Calculated properties

Y3ScIr4 (space group P4/mmm, no. 123) by r²SCAN => electric field gradient (EFG) Vzz at scandium nuclei -0.21 ×10²¹ V/m², ηQ(Sc) 0.00, Sc quadrupolar coupling constant CQ (absolute value) 1.10 MHz, max. NQR freq. (Sc) 0.235 MHz
Cs2PbNb6Br18 (space group R-3, no. 148) by r2SCAN+rVV10 => electric field gradient (EFG) Vzz at niobium nuclei -6.22 ×10²¹ V/m², ηQ(Nb) 0.02, Nb quadrupolar coupling constant CQ (absolute value) 48.1 MHz, max. NQR freq. (Nb) 8.01 MHz
Y2IrZnC (space group P4/mmm, no. 123) by r²SCAN => electric field gradient (EFG) Vzz at carbon nuclei -3.54 ×10²¹ V/m², ηQ(C) 0.00
Cs2HgBe2I6 (space group P-1, no. 2) by r2SCAN+rVV10 => electric field gradient (EFG) Vzz at cesium nuclei -2.79 ×10²¹ V/m², ηQ(Cs) 0.44, Cs quadrupolar coupling constant CQ (absolute value) 0.232 MHz, max. NQR freq. (Cs) 0.049 MHz, electric field gradient (EFG) Vzz at beryllium nuclei -0.26 ×10²¹ V/m², ηQ(Be) 0.80
Hf2CoIn (space group C2/m) by r²SCAN => electric field gradient (EFG) Vzz at cobalt nuclei 6.74 ×10²¹ V/m², ηQ(Co) 0.76, Co quadrupolar coupling constant CQ (absolute value) 68.4 MHz, max. NQR freq. (Co) 13.8 MHz, electric field gradient (EFG) Vzz at indium nuclei -19.5 ×10²¹ V/m², ηQ(In) 0.10
NaRaH3 (space group Pm-3m) by r²SCAN => electric field gradient (EFG) Vzz at sodium nuclei 0.00 ×10²¹ V/m², electric field gradient (EFG) Vzz at radium nuclei 0.00 ×10²¹ V/m², electric field gradient (EFG) Vzz at hydrogen nuclei 0.178 ×10²¹ V/m², ηQ(H) 0.00, H quadrupolar coupling constant CQ (absolute value) 0.012 MHz, max. NQR freq. (H) 0.009 MHz
Cr2FeN (space group Cmcm, no. 63) by r²SCAN => electric field gradient (EFG) Vzz at nitrogen nuclei 0.74 ×10²¹ V/m², ηQ(N) 0.80, N quadrupolar coupling constant CQ (absolute value) 0.365 MHz, max. NQR freq. (N) 0.347 MHz
Y2MgFe2 (space group P4/mbm, no. 127) by r²SCAN => electric field gradient (EFG) Vzz at iron nuclei -2.25 ×10²¹ V/m², ηQ(Fe) 0.71